crystal & symmetry & case & method & remark & result \\
\hline
splitting of CH₃N(CH)CH₂* into co-products CH₃NCH* and CH₂* on the (111) face of copper & - & - & optB88-vdW//rev-vdW-DF2 & not checked against measurements & reaction energy (each species adsorbed separately) 0.57 eV \\
amorphous phase of In-Ga-Zn-O with 3:2:1 cation stoichiometry & - & In atom (with a share of the trapped electrons; neighbours O at 2.15, 2.22, 2.26, 2.27 and 2.30 Å; nearest metal In at 2.81 Å; 2.7 Å from the defect) at interstitial H (charge -1; as a hydroxyl; nearest metals Zn at 2.3 Å, Ga at 2.5 Å, In at 2.7 Å, In at 2.7 Å and In at 2.7 Å) & LAK on r2SCAN geometries & such values missed their lab check, which had only other elements; a learned potential made the glass; it may ionize in a larger cell; metals trap two of the electrons, and in HSE06 such forms are almost never as stable as charge +1; includes a lasting rearrangement of the glass & quadrupole coupling C_Q of ¹¹⁵In 172 MHz; field-gradient asymmetry η 0.58 \\
K adatom on free-standing h-BN monolayer containing a four-atom nanopore (one N and its three nearest neighbours) with one H attached to each of its 6 rim atoms & - & - & rev-vdW-DF2 on r2SCAN+rVV10 geometries & the same calculation in r2SCAN+rVV10 missed its lab check & binding energy (at its deepest site, against the free atom, positive if bound) 0.29 eV; energy relative to the free atom (at the transition state for passing through) 1.32 eV; energy relative to an adatom on the pristine sheet (at its deepest site) -0.07 eV; energy relative to an adatom on the pristine sheet (at the transition state for passing through) 1.53 eV \\
homogeneous gas reaction TiI₄ + SiH₂ → Ti(SiH₂I)I₃ (bond insertion) & - & - & ωB97X-D3(BJ) & - & Ti-I distance (reacting bond in the first reactant) 2.49 Å; Ti-I Mayer bond order (reacting bond in the first reactant) 1.33; Hirshfeld charge on the Ti in the first reactant 0.17 e \\
indium zinc oxide (amorphous, 1 In per 3 Zn) & - & O atom (bonded to 4 Zn; 2.55 Å from the defect) at an O vacancy (charge 0; the missing O was bonded to 1 In and 3 Zn; nearest metals Zn at 1.6 Å, Zn at 1.8 Å, In at 1.9 Å, Zn at 3.1 Å and Zn at 3.2 Å) & LAK on r2SCAN geometries & such values missed their lab check; a learned potential made the glass; it may ionize in a larger cell & quadrupole coupling C_Q of ¹⁷O 3.27 MHz \\
gas-phase dissociative ionization e⁻ + BH(OMe) → BH⁺ + OCH3 + 2 e⁻ & - & - & CCSD(T)//ωB97X-D3(BJ) & not checked against measurements & thermochemical threshold energy at 0 K 14.77 eV \\
gaseous LaI3 & - & name: lanthanum triiodide & PBE0-D3(BJ)//ωB97X-D3(BJ) & not checked against measurements & adiabatic ionization energy (the cation is rearranged) 8.51 eV; adiabatic electron affinity 1.87 eV \\
a free-standing (111) film of 5 cation layers cut from polar orthorhombic (Pca21) HfO2 & - & polar axis c, with 2 × (O replaced by NH) on each face per 45 Å² cell & r2SCAN+rVV10 & not checked against measurements; includes the effect of the field from its faces' net charge & excess energy per surface area (mean of both faces, relative to the crystal and free NH3 and H2O at 0 K) 2.418 J/m²; energy relative to the bulk monoclinic (P21/c) phase and free NH3 and H2O at 0 K 722.7 meV per cation; energy change from the bare film (per O replaced by NH, taking up NH3 and giving off H2O, negative if favorable) 0.918 eV \\
gas-phase reaction FeCl2 → FeCl + Cl & - & - & ωB97M-V//PBE0-D3(BJ) & unsure, as CCSD(T) disagrees; spin-contaminated; a ground state's spin is unsure & bond dissociation enthalpy at 298 K 454.5 kJ/mol; Gibbs energy of reaction at 298 K and 1 bar 418 kJ/mol; Gibbs energy of reaction at 500 K and 1 bar 391 kJ/mol; Gibbs energy of reaction at 700 K and 1 bar 365 kJ/mol \\
H–N bond scission of NH* to H* + N* over the Al/Rh termination of RhAl(110) & - & - & harmonic transition-state theory on rev-vdW-DF2 & this method missed its lab check on barriers & log10 of the forward rate constant in s⁻¹ (200 °C) -3.8; log10 of the forward rate constant in s⁻¹ (300 °C) -0.8; log10 of the forward rate constant in s⁻¹ (400 °C) 1.3; log10 of the backward rate constant in s⁻¹ (300 °C, per site at unit coverages) 3.6 \\
perovskite BaTiO3 with 7 Hf for Ti in 8 formula units & - & one quasi-random cell, stress-free, space group Pm-3m, pseudocubic axes a ≤ b ≤ c & PBEsol on r2SCAN+rVV10 geometries & this method missed its lab check & optical permittivity along a 4.92; optical permittivity along b 4.92; optical permittivity along c 4.92 \\
polar orthorhombic (Pca21) ZrO2 with La on 6.25% of the cation sites and compensating vacancies on 1.56% of the O sites & - & stress-free, one quasi-random Zr30La2O63 cell, single domain, axis 1 the long one and 3 along the polarization as counted from fluorite & r2SCAN+rVV10 & not checked against measurements & piezoelectric constant e33 -1.68 C/m²; piezoelectric constant e31 -1.65 C/m²; piezoelectric constant e32 -1.93 C/m²; piezoelectric constant e15 -0.29 C/m²; piezoelectric constant e24 0.68 C/m² \\
CH₂CCH₂ adsorbed on the Ir(211) surface & - & - & r2SCAN+rVV10//rev-vdW-DF2 & the same calculation in rev-vdW-DF2 missed its lab check & adsorption energy (negative if bound) -3.35 eV; formation energy (against CH4(g) and H2(g)) 1.85 eV \\
OH-terminated α-cristobalite SiO₂(101) bearing 4.9 single Si–OH groups per square nanometer & - & C atom (bonded to 2 H, C and In; one of 3 alike) of intact adsorbed InEt3, surface coverage 0.61 nm⁻² & r2SCAN on r2SCAN+rVV10 geometries & - & Bader charge of C (ground state) -0.31 e; Bader charge of C (with the core hole, counting its charge) -1.12 e; adsorbate's gain of Bader electrons with the core hole (which overstates the charge transfer) 0.06; range of the initial-state C 1s shifts over the like atoms (highest less lowest) 0.22 eV \\
tetragonal (P42/nmc) HfO2 with Ca on 3.12% of the cation sites and compensating vacancies on 1.56% of the O sites & - & clamped to the polar phase's (111) plane at +1% biaxial strain, in its own lowest orientation, one quasi-random Hf31CaO63 cell & r²SCAN & not checked against measurements; the tetragonal cell is distorted, and is tetragonal only on average & shortest edge of the pseudocubic cell 5.071 Å; middle edge of the pseudocubic cell 5.105 Å; longest edge of the pseudocubic cell 5.190 Å \\
NiSi & Pnma & In on Si's site & RPBE on r2SCAN geometries & not checked against measurements & solution energy (against bulk In and bulk Si) 1.33 eV \\